{"formula": "(2×2)-O/Ru(0001) (0.25 ML, hcp hollow)", "case": "Cl atom (bonded to Al, and to Ru of the surface) of intact adsorbed AlCl3, surface coverage 0.99 nm⁻²", "xc": "r2SCAN ΔSCF on r2SCAN+rVV10 geometries", "remark": "not checked against measurements", "core-level Cl 2p3/2 binding-energy shift (relative to Cl bonded to Al in gaseous AlCl3, after adding the adsorbate-free surface's work function) [eV]": -2.44, "initial-state part of the Cl 2p3/2 shift (relative to Cl bonded to Al in gaseous AlCl3, after adding the adsorbate-free surface's work function) [eV]": 0.31, "final-state (screening) part of the Cl 2p3/2 shift (relative to Cl bonded to Al in gaseous AlCl3, after adding the adsorbate-free surface's work function) [eV]": -2.75}
{"formula": "bare (010) surface of NiSi (space group Pnma, b < a and b < c)", "case": "Cl atom (bonded to Si of the surface; Cl-surface Si 2.12 Å) of reacted GeCl4 (split into Cl3Ge (on Ni and Si) and Cl (on Si)), surface coverage 0.89 nm⁻²", "xc": "PBEsol ΔSCF on r2SCAN+rVV10 geometries", "remark": "not checked against measurements; the thin slab distorts; the surface is metastable, as it has a lower form; other products may be lower", "core-level Cl 2p3/2 binding-energy shift (relative to Cl bonded to Ge in gaseous GeCl4, after adding the adsorbate-free surface's work function) [eV]": -3.11}
{"formula": "amorphous HfO2 surface at a coverage of 6.7 OH per nm²", "case": "Cl atom (bonded to Zr; accepting 2 H bonds from O) of intact adsorbed ZrCl4, surface coverage 0.84 nm⁻²", "xc": "r2SCAN ΔSCF on r2SCAN+rVV10 geometries", "remark": "not checked against measurements; one small patch, and a learned potential made the glass; a bond of the surface opens", "core-level Cl 2p3/2 binding-energy shift (relative to Cl bonded to Zr in gaseous ZrCl4) [eV]": -2.58, "initial-state part of the Cl 2p3/2 shift (relative to Cl bonded to Zr in gaseous ZrCl4) [eV]": -1.55, "final-state (screening) part of the Cl 2p3/2 shift (relative to Cl bonded to Zr in gaseous ZrCl4) [eV]": -1.03}
{"formula": "α-cristobalite SiO2(101) with 4.9 single silanols per nm²", "case": "Cl atom (in Cl3HHfInO2; bonded to Hf; accepting 2 H bonds from O) of the adsorbed product of the step In-O-H* + HfCl4 → In-O-HfCl3* + HCl (earlier: InMe3 binds at O-H and loses Me as CH4, then H2O replaces the grafted group's Me with OH, releasing CH4 (twice)), coverage 0.61 per nm²", "xc": "r2SCAN ΔSCF on r2SCAN+rVV10 geometries", "remark": "not checked against measurements; the product may have lower forms", "core-level Cl 2p3/2 binding-energy shift (relative to Cl bonded to Hf in gaseous HfCl4) [eV]": -1.19, "initial-state part of the Cl 2p3/2 shift (relative to Cl bonded to Hf in gaseous HfCl4) [eV]": -0.50, "final-state (screening) part of the Cl 2p3/2 shift (relative to Cl bonded to Hf in gaseous HfCl4) [eV]": -0.69}
{"formula": "Si(100)-(2×1):H,NH2 with one of each on every dimer and all NH2 along the same edge of the row", "case": "Cl atom (bonded to Si; Cl-Si 2.18 Å) of intact adsorbed SiH2Cl2, surface coverage 0.85 nm⁻²", "xc": "HSE06 ΔSCF on r2SCAN+rVV10 geometries", "remark": "not checked against measurements; at best metastable, as a reacted form is lower", "core-level Cl 2p3/2 binding-energy shift (relative to Cl bonded to Si in gaseous SiH2Cl2) [eV]": -3.73}
{"formula": "amorphous Si3N4 surface with 4.3 NH2 and 4.3 NH groups per nm²", "case": "Cl atom (bonded to Si; Cl-Si 2.20 Å; one of 2 alike) of intact adsorbed Si2Cl6, surface coverage 0.86 nm⁻²", "xc": "r2SCAN ΔSCF on r2SCAN+rVV10 geometries", "remark": "not checked against measurements; one small patch, and a learned potential made the glass; the surface is metastable, as it has a lower form", "core-level Cl 2p3/2 binding-energy shift (relative to Cl bonded to Si in gaseous Si2Cl6) [eV]": -3.86, "initial-state part of the Cl 2p3/2 shift (relative to Cl bonded to Si in gaseous Si2Cl6) [eV]": -2.69, "final-state (screening) part of the Cl 2p3/2 shift (relative to Cl bonded to Si in gaseous Si2Cl6) [eV]": -1.17}
{"formula": "amorphous Al2O3 with 7.2 OH per nm²", "case": "Cl atom (in C2H6ClSi; bonded to Si) of reacted SiMe2Cl2 (split into C2H6ClSi (on O) and Cl (with no bond to the surface)), coverage 0.90 per nm²", "xc": "HSE06 ΔSCF on r2SCAN+rVV10 geometries", "remark": "not checked against measurements; one small patch, and a learned potential made the glass; the surface is metastable, as it has a lower form; other products may be lower", "core-level Cl 2p3/2 binding-energy shift (relative to Cl bonded to Si in gaseous SiMe2Cl2) [eV]": -0.87}
{"formula": "clean AlN(10-10)", "case": "Cl atom (in CH3AlCl; bonded to Al, and to Al of the surface) of reacted AlMe2Cl (split into CH3AlCl (on Al and N) and CH3 (on Al)), surface coverage 1.08 nm⁻²", "xc": "PBEsol ΔSCF on r2SCAN+rVV10 geometries", "remark": "not checked against measurements; other products may be lower", "core-level Cl 2p3/2 binding-energy shift (relative to Cl bonded to Al in gaseous AlMe2Cl) [eV]": -0.64}